1. InNbS<sub>2</sub>Se<sub>2</sub> (Pm, monoclinic): optB88-vdW average DOS within approximately ±0.4 eV of the Fermi level 0.313 states/eV per atom
2. TaWSi<sub>4</sub> (P-1, triclinic): LAK average DOS within approximately ±0.4 eV of the Fermi level 0.215 states/eV per atom
3. LiRhAl<sub>2</sub> (Fm-3m, cubic), neutral Rh vacancy, 32 atoms/cell: LAK average DOS within approximately ±0.4 eV of the Fermi level 0.336 states/eV per atom
4. Ba<sub>2</sub>Pd<sub>4</sub>PNSb<sub>2</sub> (P4mm, tetragonal): DFT-PBEsol (remark: doubtful) average DOS within approximately ±0.4 eV of the Fermi level 0.447 states/eV per atom
5. rock salt ZrN, neutral native N interstitial, 32 atoms/cell: AM05 average DOS within approximately ±0.4 eV of the Fermi level 0.326 states/eV per atom
6. TiMoN<sub>2</sub> (P3m1, trigonal), neutral Mo vacancy (site 2 of 2), 32 atoms/cell: DFT (LDA) average DOS within approximately ±0.4 eV of the Fermi level 0.505 states/eV per atom
7. Ru3IrO8 (P2/m): BLYP average DOS within approximately ±0.4 eV of the Fermi level 0.531 states/eV per atom
8. ScAu<sub>3</sub> (P6<sub>3</sub>/mmc, hexagonal), neutral native Au interstitial, 24 atoms/cell: MS2 average DOS within approximately ±0.4 eV of the Fermi level 0.458 states/eV per atom
9. NbTi<sub>3</sub>O<sub>8</sub> (Cmmm, orthorhombic), neutral Ti vacancy (site 2 of 2), 24 atoms/cell: AM05 average DOS within approximately ±0.4 eV of the Fermi level 0.524 states/eV per atom
10. Ca2Sc2CP2 (P-6m2), Ge substituting for P, 25% Ge: SCAN average DOS within approximately ±0.4 eV of the Fermi level 0.205 states/eV per atom
11. InAl<sub>3</sub>N<sub>3</sub>P (Cm, monoclinic), neutral N vacancy (site 2 of 3), 24 atoms/cell: DFT-PBEsol average DOS within approximately ±0.4 eV of the Fermi level 0.148 states/eV per atom
12. CoPt2NiSi4 (Pm), Ag substituting for Pt (next to 2 Co, 2 Pt and 6 Si), under +0.5% of biaxial strain in the (001) plane (on the ordered crystal's own axes), 25% Ag: DFT-PBE average DOS within approximately ±0.4 eV of the Fermi level 0.305 states/eV per atom
13. Y<sub>3</sub>Au<sub>4</sub> (R-3, rhombohedral), neutral N interstitial defect, 28 atoms/cell: DFT-r2SCAN average DOS within approximately ±0.4 eV of the Fermi level 0.545 states/eV per atom
14. Ir<sub>5</sub>CoAl<sub>6</sub> (Cmmm, orthorhombic), neutral Al vacancy (next to 6 Al, 1 Co and 7 Ir), 36 atoms/cell: DFT-PBE average DOS within approximately ±0.4 eV of the Fermi level 0.208 states/eV per atom, total spin moment m<sub>s</sub> of the cell 0.000 μB, maximum atom-resolved spin moment 0.000 μB
15. Hf2Ti2NbN5 (Imm2), neutral Hf vacancy (site 1 of 2), 50-atom cell: DFT-PBEsol average DOS within approximately ±0.4 eV of the Fermi level 0.382 states/eV per atom
16. NiCuAl4 (P3m1), Hg substituting for Al (next to 3 Ni), 1 in 16: DFT (LDA) average DOS within approximately ±0.4 eV of the Fermi level 0.377 states/eV per atom